amorphous HfO2 on amorphous InGaZn4O7, O atom (bonded to 1 Ga at 1.83 Å, 2 Zn at 2.02 to 2.17 Å and 1 In at 2.24 Å; 6.6 Å into the amorphous InGaZn4O7 from the interface) in a stack / HSE06 (remark: one small model of the interface) / intrinsic-atomic-orbital (IAO) charge of O (ground state) -1.01 e
Wulff-shaped particle of brookite (Pbca) TiO2, with water at a chemical potential of -1.5 eV from a free molecule's energy at 0 K, from bulk and surface energies alone / r²SCAN+rVV10 (remark: this method missed its lab check; probably wrong, as the bulk phases come out in the wrong order) / equivalent sphere diameter above which it is more stable than the rutile (P42/mnm) phase (at that phase's density) 7.2 nm
amorphous Ga-Zn oxide (Ga:Zn = 1:2), O vacancy (charge +1; the missing O was bonded to 1 Ga and 3 Zn; nearest metals Ga at 1.6 Å, Zn at 2.3 Å, Zn at 2.4 Å, Zn at 2.5 Å and Ga at 3.5 Å) / r2SCAN (remark: not checked against measurements; a learned potential made the glass; this form is never the stable one in HSE06) / standard deviation of the whole ESR pattern from In, Ga and H hyperfine splittings 73.0 mT / standard deviation of the whole ESR pattern from In, Ga and H hyperfine splittings (without the nucleus that adds most) 1.4 mT / participation ratio of the spin (as a share of a cell of about 160 atoms) 0.042
O vacancy in the near-interface region of amorphous SiO₂ on a single MoS₂ layer, 2.7 Å into the amorphous SiO2 from interface 1, at a site bonded to 2 Si / HISS (remark: one site in one model; not converged with the cell's size; the same calculation in HSE06 missed its lab check) / transition level above valence band of monolayer MoS2 (+2/0) 0.06 eV
an extra N atom in amorphous Ta36Si14N50, in one cell, at the most stable site, with nearby atoms Si 1.72, Ta 2.01, Ta 2.08, Ta 2.21 Å away / r2SCAN (remark: a learned potential made the glass) / Bader charge of N -1.87 e / rough partial volume of N 10.9 Å³ / largest displacement of a host atom (one of Si) 0.40 Å
S substituting for Ni at the Σ5 (210)[001] symmetric tilt grain boundary in fluorite NiSi₂, one solute atom per 1.30 nm² / PBEsol (remark: not checked against measurements; the cut leaves faces that lie above the crystal's plain ones) / Rice-Wang change in the work of separation per solute atom (negative if embrittling) (solute left where the cleavage finds it) -1.34 eV
gas-phase dissociation phenol → Ph + OH / ωB97M-V//ωB97X-D3(BJ) (remark: not checked against measurements) / bond dissociation energy at 0 K 4.78 eV
B₄OsY [Pbam, No. 55], r2SCAN structure, axes c < a < b / r2SCAN / product ρλ of resistivity and mean free path (constant mean free path, along a) 26.2 ×10⁻¹⁶ Ω m² / product ρλ of resistivity and mean free path (constant mean free path, along b) 28.7 ×10⁻¹⁶ Ω m² / product ρλ of resistivity and mean free path (constant mean free path, along c) 36.1 ×10⁻¹⁶ Ω m² / product ρλ of resistivity and mean free path (constant mean free path, from the conductivity's mean over directions) 29.8 ×10⁻¹⁶ Ω m²
ion-pair production in the gas phase (e + CoF₂(OH) → CoF(OH)⁺ + F⁻ + e) / PBE0-D3(BJ)//ωB97X-D3(BJ) (remark: not checked against measurements) / thermochemical threshold energy at 0 K 9.92 eV
Al [Fm3̄m, No. 225], under a constant hydrostatic pressure of 4 GPa, in shear on (111) along [11-2], other stresses relaxed, stress and strain counted from the hydrostatic state / r2SCAN / lowest phonon frequency (over a small supercell's wavevectors without the translations, negative if imaginary, at 10.5% shear strain) 2.89 THz / lowest phonon frequency (over a small supercell's wavevectors without the translations, negative if imaginary, at 14% shear strain) 1.53 THz
gaseous BEt2, name: diethylboron / ωB97M-V//ωB97X-D3(BJ) / B 2p share of the extra electron's orbital in the relaxed anion 47 % / B 2s share of the extra electron's orbital in the relaxed anion 19 % / H 1s share of the extra electron's orbital in the relaxed anion 13 % / C 2s share of the extra electron's orbital in the relaxed anion 4 % / share of the extra electron's orbital in the relaxed anion that lies outside the free atoms' occupied shells 15 % / root-mean-square radius of the extra electron's orbital in the relaxed anion 2.2 Å
gas-phase ion-pair formation e⁻ + GaCl2(NHtBu) → GaCl2⁻ + NHtBu⁺ (rearranged) + e⁻ / r²SCAN-D4//ωB97X-D3(BJ) (remark: not checked against measurements) / thermochemical threshold energy at 0 K 5.31 eV